NiTiO3 (R3c), Cu substituting for Ni, 1 in 8 by PBEsol+DMFT (remark: not the ground state) → largest lasting moment of a d shell in the paramagnet 1.846 μB, largest instantaneous moment of a d shell 1.892 μB
SnGe4Te5 (Cm), (010) surface, 4.2 Å film by r2SCAN+rVV10 (remark: doubtful: it includes the strain energy of another functional's geometry) → surface energy 0.32 J/m2